Formula & Theory & Remark & Result \\
\hline
amorphous InSnSiWO$_{x}$ (In:Sn:Si:W = 63:23:8:6) & r²SCAN+rVV10 & a learned potential made the glass & mean Born effective charge (BEC) on indium atoms 3.35 e; mean Born effective charge (BEC) on oxygen atoms -2.08 e; mean Born effective charge (BEC) on silicon atoms 3.33 e; mean Born effective charge (BEC) on tin atoms 4.03 e; mean Born effective charge (BEC) on tungsten atoms 5.40 e \\
amorphous SiLiAlSrO$_{x}$ (Si:Li:Al:Sr = 50:23:15:12) & r²SCAN+rVV10 & a learned potential made the glass & mean Born effective charge (BEC) on aluminum atoms 2.64 e; mean Born effective charge (BEC) on lithium atoms 1.05 e; mean Born effective charge (BEC) on oxygen atoms -1.70 e; mean Born effective charge (BEC) on silicon atoms 3.07 e; mean Born effective charge (BEC) on strontium atoms 2.40 e \\
amorphous In49W19Sn18Zn14 oxide & r²SCAN+rVV10 & a learned potential made the glass & mean Born effective charge (BEC) on indium atoms 3.42 e; mean Born effective charge (BEC) on oxygen atoms -2.11 e; mean Born effective charge (BEC) on tin atoms 4.22 e; mean Born effective charge (BEC) on tungsten atoms 5.58 e; mean Born effective charge (BEC) on zinc atoms 2.26 e \\
amorphous Zn33Ga30In23Al14 oxide & r²SCAN+rVV10 & a learned potential made the glass & mean Born effective charge (BEC) on aluminum atoms 2.73 e; mean Born effective charge (BEC) on gallium atoms 2.83 e; mean Born effective charge (BEC) on indium atoms 3.17 e; mean Born effective charge (BEC) on oxygen atoms -2.00 e; mean Born effective charge (BEC) on zinc atoms 2.12 e \\
amorphous Hf-Al-O-N (cation ratio Hf:Al = 54:46, N/(N+O) = 0.5) & r²SCAN+rVV10 & a learned potential made the glass & mean Born effective charge (BEC) on aluminum atoms 2.82 e; mean Born effective charge (BEC) on hafnium atoms 4.63 e; mean Born effective charge (BEC) on nitrogen atoms -2.95 e; mean Born effective charge (BEC) on oxygen atoms -2.44 e \\
amorphous In–Ge–Se (20 at.% In, 37 at.% Ge and 43 at.% Se) & r²SCAN+rVV10 & a learned potential made the glass & mean Born effective charge (BEC) on germanium atoms 1.21 e; mean Born effective charge (BEC) on indium atoms 3.01 e; mean Born effective charge (BEC) on selenium atoms -2.46 e \\
amorphous Sn-Zn-O (cation ratio Sn:Zn = 73:27) & r²SCAN+rVV10 & a learned potential made the glass & mean Born effective charge (BEC) on oxygen atoms -2.07 e; mean Born effective charge (BEC) on tin atoms 4.08 e; mean Born effective charge (BEC) on zinc atoms 2.26 e \\
amorphous HfMgNbAlO$_{x}$ (Hf:Mg:Nb:Al = 64:19:10:7) & r²SCAN+rVV10 & a learned potential made the glass & mean Born effective charge (BEC) on aluminum atoms 3.06 e; mean Born effective charge (BEC) on hafnium atoms 4.96 e; mean Born effective charge (BEC) on magnesium atoms 2.21 e; mean Born effective charge (BEC) on niobium atoms 5.66 e; mean Born effective charge (BEC) on oxygen atoms -2.40 e \\
amorphous Ge–Te–Se–S (21 at.% Ge, 12 at.% Te, 47 at.% Se and 20 at.% S) & r²SCAN+rVV10 & a learned potential made the glass & mean Born effective charge (BEC) on germanium atoms 2.54 e; mean Born effective charge (BEC) on sulfur atoms -1.33 e; mean Born effective charge (BEC) on selenium atoms -0.75 e; mean Born effective charge (BEC) on tellurium atoms 0.76 e \\
amorphous Hf-La-Si-O-N (cation ratio Hf:La:Si = 76:16:8, N/(N+O) = 0.44) & r²SCAN+rVV10 & a learned potential made the glass & mean Born effective charge (BEC) on hafnium atoms 4.69 e; mean Born effective charge (BEC) on lanthanum atoms 4.34 e; mean Born effective charge (BEC) on nitrogen atoms -3.16 e; mean Born effective charge (BEC) on oxygen atoms -2.65 e; mean Born effective charge (BEC) on silicon atoms 3.37 e \\
amorphous AlHfNbO$_{x}$ (Al:Hf:Nb = 40:31:29) & r²SCAN+rVV10 & a learned potential made the glass & mean Born effective charge (BEC) on aluminum atoms 3.13 e; mean Born effective charge (BEC) on hafnium atoms 4.91 e; mean Born effective charge (BEC) on niobium atoms 5.37 e; mean Born effective charge (BEC) on oxygen atoms -2.23 e \\
amorphous SnZnMgGaO$_{x}$ (Sn:Zn:Mg:Ga = 31:30:24:15) & r²SCAN+rVV10 & a learned potential made the glass & mean Born effective charge (BEC) on gallium atoms 2.89 e; mean Born effective charge (BEC) on magnesium atoms 2.09 e; mean Born effective charge (BEC) on oxygen atoms -2.00 e; mean Born effective charge (BEC) on tin atoms 3.89 e; mean Born effective charge (BEC) on zinc atoms 2.11 e \\
amorphous Si70P30 oxide & r²SCAN+rVV10 & a learned potential made the glass & mean Born effective charge (BEC) on oxygen atoms -1.56 e; mean Born effective charge (BEC) on phosphorus atoms 3.42 e; mean Born effective charge (BEC) on silicon atoms 3.35 e \\
amorphous SiN (atomic ratio Si:N = 48:52, mass density 2.686 g cm⁻³) & r²SCAN+rVV10 & a learned potential made the glass & mean Born effective charge (BEC) on nitrogen atoms -2.62 e; mean Born effective charge (BEC) on silicon atoms 2.84 e \\
amorphous Hf40Si34Al26 oxide & r²SCAN+rVV10 & a learned potential made the glass & mean Born effective charge (BEC) on aluminum atoms 2.89 e; mean Born effective charge (BEC) on hafnium atoms 4.62 e; mean Born effective charge (BEC) on oxygen atoms -2.01 e; mean Born effective charge (BEC) on silicon atoms 3.45 e \\
amorphous In74Hf26 oxide & r²SCAN+rVV10 & a learned potential made the glass & mean Born effective charge (BEC) on hafnium atoms 4.89 e; mean Born effective charge (BEC) on indium atoms 3.30 e; mean Born effective charge (BEC) on oxygen atoms -2.29 e \\